| formula | space group | functional | magnetization M [μB per atom] |
|---|---|---|---|
| orthorhombic LaNiGa2 | Cmcm | r2SCAN meta-GGA | 0.00 |
| monoclinic Y2Re2C3 | C2/m | r2SCAN meta-GGA | 0.00 |
| triclinic ScMgP8 | P-1 | r2SCAN meta-GGA | 0.00 |
| Lu2CBi | P63/mmc | r2SCAN+rVV10 | 0.00 |
| trigonal Cd(OH)Cl | P3m1 | r2SCAN+D4 | 0.00 |
| CaF2-type NiSi2 | - | r2SCAN meta-GGA | 0.00 |
| monoclinic NaGaBrCl3 | Cm | r2SCAN+rVV10 | 0.00 |
| trigonal CdAlCl4 | P-3 | HSE06+D3 | 0.00 |
| hexagonal MgPtSn | P-62m | r2SCAN meta-GGA | 0.00 |
| cubic NaLaRhH6 | F-43m | r2SCAN+rVV10 | 0.00 |
| trigonal Pd2AgH | P-3m1 | DFT (PBEsol) | 0.00 |
| tetragonal HgCdBr4 | I-4 | HSE06+D3 | 0.00 |
| orthorhombic Ba2ZnP2 | Ibam | r2SCAN meta-GGA | 0.00 |
| rhombohedral La3YC6 | R3c | r2SCAN meta-GGA | 0.00 |
| tetragonal CsLiCdSe2 | I-4m2 | r2SCAN+rVV10 | 0.00 |
| orthorhombic Sr2CdSb2 | Cmc2_1 | HSE06 hybrid DFT | 0.00 |